Calculated properties

Co1 I4 K2 (space group P2₁/m); r2SCAN+U+rVV10; electrons per atom (filled shells, K 3p) 6.0; band centre from the valence band top (filled shells, K 3p) -12.86 eV; electrons per atom (filled shells, Co 3d) 7.4; band centre from the valence band top (filled shells, Co 3d) -3.54 eV; electrons per atom (filled shells, I 5p) 5.6; band centre from the valence band top (filled shells, I 5p) -1.21 eV